As at the coincidence interface of Cu(111) with N-terminated TiN(111), one solute atom per 0.66 nm², matched at 4:3 surface cells, rotated by 30°, TiN strained by -2.4% and -2.4%
functional: GGA-PBEsol
remark: the same calculation in r2SCAN missed its lab check; an idealized interface, with no sites tried inside the TiN
ΔW<sub>sep</sub> per solute atom (Rice-Wang), solute on the TiN fracture surface, negative for embrittlement: -1.99 eV